DFT results

At the r²SCAN+rVV10 level, a shorted capacitor of wurtzite Al0.67Sc0.33N (0001) between Pt(111) electrodes (8 cation planes thick, ordered alloy with zigzag chains of the rarer cation, fcc Pt strained to fit the film, abrupt single-domain model, polarized from bottom to top, with one added H atom in the layer of cation plane 5 from the bottom, one per 55 Å², neutral cell, planes counted from the interface that the polarization points away from) (remark: not checked against measurements) shows a defect-induced Δ(E_band − E_F) in cation plane 7 of -0.38 eV and a defect-induced Δ(E_band − E_F) in cation plane 8 of -0.17 eV.